According to HSEsol, TaMoPt2Al4 (Pmmm) has a D(E) averaged from about 0.2 eV below to about 0.2 eV above E_F of 0.326 states/eV per atom.

At the vdW-DF3-opt2 level, HfSe₂Te₂Ti (No. 156) (lattice parameters set to HfZrSe₂Te₂ values) shows a D(E) averaged from about 0.2 eV below to about 0.2 eV above E_F of 0.338 states/eV per atom.

According to MS0, antiperovskite CSc₃Sn has a D(E) averaged from about 0.2 eV below to about 0.2 eV above E_F of 0.485 states/eV per atom.

According to r2SCAN+rVV10, NbTiSi (I4/mmm) (on the lattice of ZrTiSi) has a D(E) averaged from about 0.2 eV below to about 0.2 eV above E_F of 0.688 states/eV per atom.

According to PBEsol, TiMo7 (Im-3m) has a D(E) averaged from about 0.2 eV below to about 0.2 eV above E_F of 0.503 states/eV per atom.

According to BLYP, BaLaCu2Zn2 (P-3m1) has a D(E) averaged from about 0.2 eV below to about 0.2 eV above E_F of 0.675 states/eV per atom.

At the HSE06 level, HfPdRhSn (No. 216) (lattice parameters set to HfRhNiSn values) shows a D(E) averaged from about 0.2 eV below to about 0.2 eV above E_F of 0.427 states/eV per atom and a mean magnitude of the group velocity on the Fermi surface of 5.261 10⁵ m/s.

According to SOGGA, Ca2Ga3 (Immm) (on the lattice of Ca2Al3) has a D(E) averaged from about 0.2 eV below to about 0.2 eV above E_F of 0.591 states/eV per atom.